low-density amorphous structure of InGaZnO4 at 5.24 grams per cubic centimetre, O atom (bonded to 1 Ga and 2 Zn; 3.36 Å from the defect) at an O vacancy holding two H (charge +2; as one H on metal and a hydroxyl; the missing O was bonded to 2 Ga and 1 Zn; nearest metals Ga at 1.7 Å, Ga at 1.9 Å, In at 4.0 Å, Ga at 4.0 Å and Zn at 4.2 Å) by r²SCAN (remark: not checked against measurements; a learned potential made the glass; without the cell's charged background, about 0.2 eV higher per unit of positive charge; with the core hole its sign may differ) => initial-state ΔBE(O 1s) vs. the O mean in the defect-free film -0.12 eV, O 1s binding energy shift without final-state effects, relative to the same atom in the absence of the defect 0.18 eV